Calculated properties

WC gives hexagonal Au1 Hg1 Sc1 in #194 (remark: doubtful: it includes the strain energy of another functional's geometry) an energy relative to the P-62m structure of -32.55 meV/atom. PBEsol predicts that HfZn3AlGa2 in C2/m (C2/m order with 33% unlike pairs) has a formation energy of -0.18 eV/atom. PBEsol predicts that tetragonal Ge4 Sc1 Ti1 Zr4 in #83 (remark: without LO-TO splitting) has a highest zone-center phonon of 267 cm-1. r2SCAN gives monoclinic Fe3 Pd4 in #12 a bulk modulus of 175 GPa. SevenNet-l3i5 (machine-learned potential) predicts that CaAl2Sb in P4/mmm has a shear modulus (Hill average) of 16.92 GPa, a Young's modulus (Hill average) of 44.78 GPa, an elastic constant C11 of 69.32 GPa, an elastic constant C12 of 37.34 GPa, an elastic constant C13 of 30.75 GPa and an elastic constant C33 of 50.50 GPa. B3LYP gives monoclinic O9 Pb3 Ti2 Zr1 in #6 (ε_[001] = +0.8%, uniaxial) a computed band gap of 3.67 eV. r2SCAN gives tetragonal Ag5 Al2 Ca2 in #123 a volume of 20.8 Å³/atom. HSE06 gives triclinic As2 Br3 Fe2 N3 in #1 a computed smallest direct gap of 1.028 eV and a largest spin moment on one atom of 3.754 μB.